Computed values

HfTa2NbC4 (space group #123) by r²SCAN -> density ρ 12.35 g/cm³, nearest-neighbor distance averaged over all atoms 2.230 angstrom, lattice parameter a 3.190 angstrom, cell parameter along the c axis 9.002 angstrom, average distance from the Hf site to its 6 nearest neighbors 2.259 angstrom
Zr3Se4TeS (space group Cm) by r2SCAN+rVV10 -> density ρ 5.240 g/cm³, nearest-neighbor distance averaged over all atoms 2.654 angstrom, lattice parameter a 6.587 angstrom, unit-cell parameter b 11.41 angstrom, cell parameter along the c axis 6.319 angstrom, interaxial angle β in the conventional cell 91.11 °
Pb2ZnO2Cl2 (space group C2/m) by r2SCAN+rVV10 -> density ρ 7.003 g/cm³, nearest-neighbor distance averaged over all atoms 2.242 angstrom, lattice parameter a 11.46 angstrom, unit-cell parameter b 3.786 angstrom, cell parameter along the c axis 7.494 angstrom, interaxial angle β in the conventional cell 121.8 °
MgO (space group #136) by r²SCAN -> density ρ 2.722 g/cm³, nearest-neighbor distance averaged over all atoms 1.948 angstrom, lattice parameter a 5.490 angstrom, cell parameter along the c axis 3.262 angstrom, average distance from the Mg site to its 4 nearest neighbors 1.970 angstrom; vs measured: MgO (periclase, cubic, Fm-3m): density = 3.6 g/cm³
ordered C2Si0.5Ge2.5 (space group #8) by r²SCAN -> density ρ 5.400 g/cm³, nearest-neighbor distance averaged over all atoms 1.849 angstrom, lattice parameter a 16.94 angstrom, unit-cell parameter b 3.348 angstrom, cell parameter along the c axis 4.952 angstrom, interaxial angle β in the conventional cell 105.8 °
NbCu3 (space group #194) by r²SCAN -> density ρ 8.856 g/cm³, nearest-neighbor distance averaged over all atoms 2.581 angstrom, lattice parameter a 5.436 angstrom, cell parameter along the c axis 4.155 angstrom, average distance from the Cu site to its 12 nearest neighbors 2.654 angstrom
InGaAsP (space group Cc) by HSE06 -> density ρ 4.990 g/cm³, nearest-neighbor distance averaged over all atoms 2.446 angstrom, lattice parameter a 8.200 angstrom, unit-cell parameter b 8.200 angstrom, cell parameter along the c axis 7.045 angstrom, interaxial angle β in the conventional cell 125.3 °
Cd2Sn2SSe2Te (space group #25) by r²SCAN -> density ρ 6.282 g/cm³, nearest-neighbor distance averaged over all atoms 2.837 angstrom, lattice parameter a 4.129 angstrom, unit-cell parameter b 5.980 angstrom, cell parameter along the c axis 8.347 angstrom, average distance from the Cd site to its 6 nearest neighbors 2.956 angstrom
BaBiSbO6 (space group P312) by r²SCAN -> density ρ 6.250 g/cm³, nearest-neighbor distance averaged over all atoms 2.095 angstrom, lattice parameter a 5.469 angstrom, cell parameter along the c axis 5.786 angstrom, average distance from the Sb site to its 6 nearest neighbors 2.002 angstrom
Zn3CdO4 (space group Pm-3m) by r²SCAN -> density ρ 7.223 g/cm³, nearest-neighbor distance averaged over all atoms 2.204 angstrom, lattice parameter a 4.408 angstrom, mean interatomic distance between zinc and its 6 nearest neighbouring atoms 2.204 angstrom, mean interatomic distance between cadmium and its 6 nearest neighbouring atoms 2.204 angstrom
TaNb5AsBi5 (space group #44) by r²SCAN -> density ρ 11.04 g/cm³, nearest-neighbor distance averaged over all atoms 2.814 angstrom, lattice parameter a 3.722 angstrom, unit-cell parameter b 3.765 angstrom, cell parameter along the c axis 37.91 angstrom, average distance from the Bi site to its 6 nearest neighbors 2.863 angstrom
LaRhTe (space group #216) by r²SCAN -> density ρ 8.015 g/cm³, nearest-neighbor distance averaged over all atoms 2.918 angstrom, lattice parameter a 6.740 angstrom, average distance from the La site to its 4 nearest neighbors 2.918 angstrom
Hf3ZrCN3 (space group #221), (110)-plane biaxial strain: +0.8% by r²SCAN -> density ρ 11.71 g/cm³, nearest-neighbor distance averaged over all atoms 2.289 angstrom, minimum first-shell coordination distance d_min of Hf 2.289 angstrom, first-shell Hf bond distance (max.) 2.303 angstrom, out-of-plane strain ε⊥ for the (110) orientation -0.452 %
BaNiRhGe2 (space group #119) by r²SCAN -> density ρ 7.047 g/cm³, nearest-neighbor distance averaged over all atoms 2.602 angstrom, lattice parameter a 4.004 angstrom, cell parameter along the c axis 13.06 angstrom, average distance from the Ni site to its 4 nearest neighbors 2.392 angstrom
RbAgS (space group #129) by r²SCAN -> density ρ 4.871 g/cm³, nearest-neighbor distance averaged over all atoms 2.924 angstrom, lattice parameter a 4.452 angstrom, cell parameter along the c axis 7.754 angstrom, average distance from the Rb site to its 13 nearest neighbors 3.589 angstrom
ordered Sn0.25Ge0.75S2 (space group #12) by r2SCAN+D3(BJ) -> density ρ 3.993 g/cm³, nearest-neighbor distance averaged over all atoms 2.427 angstrom, lattice parameter a 24.34 angstrom, unit-cell parameter b 3.471 angstrom, cell parameter along the c axis 6.023 angstrom, interaxial angle β in the conventional cell 104.2 °
In6BiPt3 (space group #8) by r²SCAN -> density ρ 10.20 g/cm³, nearest-neighbor distance averaged over all atoms 2.719 angstrom, mean interatomic distance between bismuth and its 7 nearest neighbouring atoms 3.219 angstrom, mean interatomic distance between platinum and its 7 nearest neighbouring atoms 2.790 angstrom
CsCaIrH6 (space group #216) by r²SCAN -> density ρ 4.750 g/cm³, nearest-neighbor distance averaged over all atoms 1.940 angstrom, lattice parameter a 8.037 angstrom, average distance from the Ca site to its 12 nearest neighbors 2.861 angstrom
ordered Hf0.5Zr0.5Mo2 (space group #216) by r²SCAN -> density ρ 9.999 g/cm³, nearest-neighbor distance averaged over all atoms 2.831 angstrom, lattice parameter a 7.572 angstrom, mean interatomic distance between molybdenum and its 6 nearest neighbouring atoms 2.677 angstrom
HfSnO4 (space group Pnc2) by r²SCAN -> density ρ 8.286 g/cm³, nearest-neighbor distance averaged over all atoms 2.031 angstrom, lattice parameter a 5.220 angstrom, unit-cell parameter b 4.858 angstrom, cell parameter along the c axis 5.709 angstrom, mean interatomic distance between tin and its 6 nearest neighbouring atoms 2.073 angstrom
Te2P2S (space group #166) by HSE06+D3 -> density ρ 5.138 g/cm³, nearest-neighbor distance averaged over all atoms 2.615 angstrom, lattice parameter a 3.721 angstrom, cell parameter along the c axis 28.24 angstrom, average distance from the P site to its 6 nearest neighbors 2.621 angstrom
HgBe2S2Se (space group R3m) by HSE06 -> density ρ 5.397 g/cm³, nearest-neighbor distance averaged over all atoms 2.207 angstrom, lattice parameter a 3.670 angstrom, cell parameter along the c axis 28.63 angstrom, average distance from the Be site to its 4 nearest neighbors 2.197 angstrom
CGe5Si2 (space group #25) by r²SCAN -> density ρ 4.754 g/cm³, nearest-neighbor distance averaged over all atoms 2.211 angstrom, lattice parameter a 3.729 angstrom, unit-cell parameter b 7.591 angstrom, cell parameter along the c axis 5.322 angstrom, average distance from the C site to its 4 nearest neighbors 2.076 angstrom
TiAuGa (space group F-43m), -3.6% biaxial strain in the (001) plane by r²SCAN -> density ρ 9.658 g/cm³, nearest-neighbor distance averaged over all atoms 2.604 angstrom, minimum first-shell coordination distance d_min of Ga 2.604 angstrom, first-shell Ga bond distance (max.) 2.604 angstrom, out-of-plane strain ε⊥ for the (001) orientation 5.092 %